Calculated properties

B1 lead monoselenide, at 2 GPa; GW (G0W0@PBEsol); theoretical band gap: 0.60 eV [lab value: PbSe (Fm-3m) at ambient pressure: band gap = 0.27 eV (approximate)]
hexagonal ZnPt (space group P-6m2); PW91; theoretical band gap: 0.00 eV
zinc-blende gallium mononitride (space group F-43m); HSEsol; theoretical band gap: 3.00 eV [lab value: band gap = 3.3 eV (zincblende, 0 K, direct)]
zinc-blende ZnO, (111) biaxial strain, ε = +3%; GW (G0W0@PBE); theoretical band gap: 1.57 eV [lab value: unstrained ZnO (zinc blende, F-43m): band gap = 3.27 eV]